Calculated properties

Task: estimate the r²SCAN result for CuAl3P2Se2 [P-4m2, tetragonal].
Answer: shear modulus 39 GPa and Young's modulus 102 GPa

Q: What does r2SCAN+rVV10 give for Sr7Bi3O2 [I4/mmm]?
A: The formation energy is -1.72 eV/atom.

Task: estimate the r²SCAN result for HfTiCN [R3m, rhombohedral].
Answer: formation energy -1.49 eV/atom

Q: What does r²SCAN give for MoRu2 [C2/m, monoclinic]?
A: The root-mean-square Fermi velocity is 4.74 10⁵ m/s, the plasma frequency along a is 5.11 eV, the plasma frequency along b is 6.33 eV and the plasma frequency along c is 5.19 eV.